DFT results

- elementary step HCHO* → CH₂* + O* on F-covered Ru(0001) with 11.8 preadsorbed F atoms per nm², A = 1.02 nm²: RPBE//rev-vdW-DF2 (remark: the barrier may be far too high, as the path may not begin at the reactant's lowest pose) activation barrier from the adsorbed reactant 2.54 eV, reverse activation barrier from the separately adsorbed products 1.41 eV, energy of the transition state relative to the gas-phase reactant 2.11 eV, energy of the transition state less that on the clean surface, both relative to the gas 1.85 eV
- the reaction SiBr2CH3* → CH3* + SiBr2* on W(110): optB88-vdW//rev-vdW-DF2 (remark: the same calculation in rev-vdW-DF2 missed its lab check; the barrier may be far too high, as the path may not begin at the reactant's lowest pose; only an estimate, as no saddle converged; a reactant or product has no intact minimum; further bonds break past the saddle) activation barrier from the adsorbed reactant 1.65 eV